SnInAg9Au (P4mm, #99), +2% uniaxial strain along [001] by PBEsol => average DOS within approximately ±0.4 eV of the Fermi level 0.287 states/eV per atom, energy difference ΔE with respect to the unstrained lattice 0.661 meV/atom, uniaxial tensile stress (negative in compression) 0.739 GPa
Se (Pmma) by PBE => crystal density 5.206 g cm⁻³, unit-cell parameter a 8.468 Å, unit cell dimension b 2.714 Å, ⟨d⟩ from the Se site to its 6 NNs 2.957 Å [observed: Se (phase not stated): density = 4.79 g/cm³ (at STP)]